First-principles data

## the reactant complex of the gas-phase reaction Si(OCH3)3(CH2CH2CH3) + cyclo[NHSiH2NHSiH2] → Si(OCH3)2(CH2CH2CH3)(cyclo[NSiH2NHSiH2]) + CH3OH, singlet; second reactant: a molecular model of a silazane ring of two Si; surface modeled: silicon nitride
ωB97X-D3(BJ) results
separation of the hydrogen and oxygen atoms between which the reaction forms a bond: 2.20 angstrom
hydrogen-oxygen bond order from Mayer analysis for the bond that the reaction forms: 0.03

## the gas-phase reaction Mo(CO)5 + SiF(OH)(OSiH3)2 → MoH(OSiF(OSiH3)2)(CO)5, second reactant: a molecular model of a silanol beside a fluoride; surface modeled: silica
ωB97X-D3(BJ) results
remark: the product's new H bridges the metal and a ligand's carbon
internuclear distance R(H-O) of the ruptured bond in the reaction product: 2.59 angstrom
Mayer bond order between the formerly bonded H and O atoms in the product: 0.02
r(Mo–H) for the bond formed in the product: 1.79 angstrom
Mayer bond order of the new Mo-H bond in the product: 0.53
r(Mo–O) for the bond formed in the product: 2.08 angstrom
Mayer bond order of the new Mo-O bond in the product: 0.57

## product complex for the gas-phase silylation reaction Nb(CH3O)5 + SiH4 → Nb(CH3O)4(SiH3) + CH3OH, in the singlet electronic state
ωB97X-D3(BJ) results
separation of the hydrogen and oxygen atoms between which the reaction forms a bond: 0.97 angstrom
hydrogen-oxygen bond order from Mayer analysis for the bond that the reaction forms: 0.92

## product complex of the gas-phase silylation Cu(dmap)2 + SiH4 → Cu(SiH3)(dmap) + Hdmap, doublet; Hdmap: 1-dimethylamino-2-propanol, dmap: 1-dimethylamino-2-propoxide
ωB97X-D3(BJ) results
separation of the hydrogen and oxygen atoms between which the reaction forms a bond: 0.97 angstrom
hydrogen-oxygen bond order from Mayer analysis for the bond that the reaction forms: 0.94

## transition state of the gas-phase reaction Ru(C2H5)Cp(CO) + Si(OH)2(OSiH3)2 → RuH(OSi(OH)(OSiH3)2)(C2H5)Cp(CO), singlet path; second reactant: a molecular model of a geminal silanol; surface modeled: silica
ωB97X-D3(BJ) results
bond-breaking H···O distance: 1.40 angstrom
H-O Mayer bond order (breaking bond): 0.25
r(Ru–H) for the bond being formed: 1.61 angstrom
Mayer bond order of the forming Ru-H bond: 0.61
r(Ru–O) for the bond being formed: 2.15 angstrom
Mayer bond order of the forming Ru-O bond: 0.39

## gas-phase reaction MoO2Br2 + C6H5OH → MoO(OC6H5)(OH)Br2, second reactant: a molecular model of a phenolic hydroxyl; surface modeled: an oxidised carbon mask, or a resist
ωB97X-D3(BJ) results
internuclear distance R(H-O) of the ruptured bond in the reaction product: 4.16 angstrom
Mayer bond order between the formerly bonded H and O atoms in the product: 0.00
r(Mo–O) for the bond formed in the product: 1.85 angstrom
Mayer bond order of the new Mo-O bond in the product: 1.00
r(H–O) for the bond formed in the product: 0.96 angstrom
Mayer bond order of the new H-O bond in the product: 0.93

## transition state of the gas-phase reaction Hf(CH3O)3Cp + C6H5OH → Hf(OC6H5)(CH3O)2Cp + CH3OH, singlet path; second reactant: a molecular model of a phenolic hydroxyl; surface modeled: an oxidised carbon mask, or a resist
ωB97X-D3(BJ) results
r(H–O) for the bond being formed: 1.20 angstrom
Mayer bond order of the forming H-O bond: 0.48

## an intermediate of the gas-phase silylation Pt(acac)2 + SiH4 → Pt(SiH3)(acac) + Hacac, singlet, whose only reacting bonds are the old Pt-O and the new Pt-Si; Hacac: acetylacetone (enol), acac: acetylacetonate
ωB97X-D3(BJ) results
separation of the hydrogen and oxygen atoms between which the reaction forms a bond: 2.48 angstrom
hydrogen-oxygen bond order from Mayer analysis for the bond that the reaction forms: 0.00